Simulation summary

compound	symmetry	system	theory	remark	top optical phonon [cm⁻¹]
LaZn2Ge2	C2/m	-	MACE-MPA-0 (machine-learned potential)	without LO-TO splitting	189
YScCu	P4/nmm	-	DFT-PBEsol	without LO-TO splitting	256
Ge4Sn2S4TeSe	Cm	-1.5% biaxial strain in the (001) plane	DFT-PBEsol	without LO-TO splitting	249
Ti2Nb2C3	I4/mmm	-	PET-OMat-S (machine-learned potential)	without LO-TO splitting	765
Ti3VIn2	P4/mmm	at 10 GPa	PET-OMat-S (machine-learned potential)	without LO-TO splitting	294
TaMn4Ru	F-43m	-1% biaxial strain in the (111) plane	DFT-r2SCAN	without LO-TO splitting	294
Zn2HgSe2Te	Cm	+2.25% shear strain between [100] and [010]	DFT-PBEsol	without LO-TO splitting	209
Na2FeO2	P-3m1	-	DFT-PBEsol	not the ground state; without LO-TO splitting	455
HfSnS3Te	P3m1	-	r²SCAN+rVV10	without LO-TO splitting	319
zinc orthovanadate	P-1	at 15 GPa	DFT-r2SCAN	without LO-TO splitting	910
Hf2ZrSSe5	Cm	+1% biaxial strain in the (001) plane	MACE-MPA-0+D3(BJ) (machine-learned potential)	without LO-TO splitting	282
InGa2N2As	P3m1	+2.4% biaxial strain in the (10-10) plane	DFT-PBEsol	without LO-TO splitting	597
Co2RuSi2	I4/mmm	+1% biaxial strain in the (001) plane	DFT-HSE06	without LO-TO splitting	556
LaAlTe2	Pm	-3.6% uniaxial strain along [001]	DFT-PBEsol	without LO-TO splitting	292
ordered HgSe0.5Te0.5	P3m1	+0.75% uniaxial strain along [1-100]	PET-OMAD-S (machine-learned potential)	without LO-TO splitting	168
Sr2IrH5	I4mm	+1.2% uniaxial strain along [001]	DFT-r2SCAN	without LO-TO splitting	1990
ordered Al0.5In0.5Pt	Pmm2	-	BEEF-vdW	without LO-TO splitting	304
MgZrIrAl	F-43m	-	DFT (LDA)	without LO-TO splitting	339
ordered PbSe0.5Te0.5	R-3m	-1.5% biaxial strain in the (0001) plane	DFT-PBEsol	without LO-TO splitting	143
Ca2Co3Cu	R-3m	on the lattice of Ca2Co3Au	DFT-r2SCAN	without LO-TO splitting	223
ordered Na0.5Li1.5Se	P-4m2	-	DFT-PBEsol	without LO-TO splitting	405
Rb2SrMgBi2	P-4m2	on the lattice of Cs2SrMgBi2	DFT-HSE06	without LO-TO splitting	172
CuGaGe	F-43m	-	vdW-DF3-opt2	without LO-TO splitting	181
BaCu2S2	I41/amd	-	DFT-PBEsol	without LO-TO splitting	401